Formula	Space group	System	Method	Remark	Electron work function [eV]
tetragonal Hf<sub>3</sub>NbCN<sub>2</sub>	I4mm	(100) facet, 9.0 Å film	r2SCAN+SOC	-	2.98
cubic WSTe	F-43m	(001) facet, 10.2 Å film	v2-sregTM	-	4.73
tetragonal Ir<sub>2</sub>CoZn	P4mm	(110) facet, 3.8 Å film	HSE06 hybrid DFT	doubtful	4.72
rhombohedral PtPdNi<sub>2</sub>	R3m	(11-20) facet, 8.0 Å film	r2SCAN meta-GGA	-	4.72
tetragonal Rh<sub>4</sub>Zn<sub>3</sub>Sb	I4/mmm	(100) facet, 10.8 Å film	HSE06 hybrid DFT	-	4.67
hexagonal Y<sub>3</sub>MnAl<sub>3</sub>Ge<sub>2</sub>	P-62m	(10-10) facet, 11.9 Å film	optB88-vdW	not the ground state	2.85
hexagonal Ti<sub>6</sub>PtTe<sub>2</sub>	P-62m	(10-10) facet, 6.2 Å film	HSE06 hybrid DFT	-	3.70
orthorhombic UPb<sub>2</sub>	Cmmm	(100) facet, 4.5 Å film	r2SCAN meta-GGA	doubtful	4.03
orthorhombic NbRuP	Pnma	(001) facet, 14.3 Å film	r2SCAN+D3(BJ)-ATM	-	3.97
tetragonal HfNiSi<sub>2</sub>	P4/nmm	(100) facet, 3.7 Å film	HSE06 hybrid DFT	-	4.56
TaWS<sub>2</sub>Se<sub>2</sub>	-	point defect As<sub>Se</sub> (next to 1 Ta and 2 W) in a sheet, 1 in 12	r2SCAN meta-GGA	doubtful	5.83
rhombohedral Sr<sub>2</sub>PdZn	R3m	(11-20) facet, 8.8 Å film	DFT-LDA	-	2.13
hexagonal Pt<sub>2</sub>B	P6<sub>3</sub>/mmc	(10-11) facet, 4.9 Å film	DFT (PBEsol)	-	5.58
Hf3PTe3	P21/m	(010) surface, 9.6 Å film	rev-vdW-DF2	-	4.43
ZrPtPdIn	F-43m	(110) surface, 9.3 Å film	r2SCAN+SOC	-	4.06
tetragonal BaPd<sub>4</sub>Ge<sub>4</sub>	I4/m	(001) facet, 9.5 Å film	r2SCAN meta-GGA	-	4.65
TaPd5Al4	P4/mmm	(110) surface, 4.2 Å film	HSE06 hybrid DFT	doubtful	4.53
monoclinic TlFeSe<sub>2</sub>	C2/m	(100) facet, 15.4 Å film	HSE06 hybrid DFT	not the ground state; doubtful	4.11
tetragonal BaPt<sub>2</sub>As	I-42d	(110) facet, 5.5 Å film	HSE06 hybrid DFT	-	3.86
Sb2STe2	-	As substituting for Te (site 1 of 4) in a sheet, 1 in 8	PBEsol+D3(BJ)	doubtful	5.34
orthorhombic Mg<sub>2</sub>ZnSi	Amm2	(010) facet, 5.8 Å film	HSE06 hybrid DFT	-	4.12
tetragonal InBi<sub>3</sub>Te<sub>4</sub>	I4/mmm	(100) facet, 16.0 Å film	DFT (PBEsol)	-	3.99
Ba<sub>2</sub>Pt<sub>3</sub>	-	slab model of the (110) surface, about 7 Å thick	DFT (PBEsol)	-	3.03
ZrMoS2Te2	Cm	sheet, 2 layers	HISS	doubtful	6.34
Sc3Si	Pnma	(100) surface, 10.7 Å film	DFT (PBEsol)	-	3.62
V4Rh	C2/m	(001) surface, 7.9 Å film	DFT (PBEsol)	-	3.97
Co2NiSi3	P-3m1	(10-10) surface, 13.5 Å film	DFT (PBEsol)	-	4.95
tetragonal MgHfZrPd	P4mm	(110) facet, 11.5 Å film	r2SCAN meta-GGA	-	3.93
Ir3Cu2	R-3m	(10-11) surface, 9.2 Å film	r2SCAN meta-GGA	-	5.09
orthorhombic ordered Ta<sub>0.5</sub>Nb<sub>0.5</sub>Mo	Cmm2	(010) facet, 4.6 Å film	BEEF-vdW	-	4.71
tetragonal CrNi<sub>4</sub>	I4/m	(110) facet, 11.7 Å film	HLE17	-	4.87
tetragonal TaNbCrFe	P4mm	(110) facet, 8.6 Å film	DFT (PBEsol)	-	4.58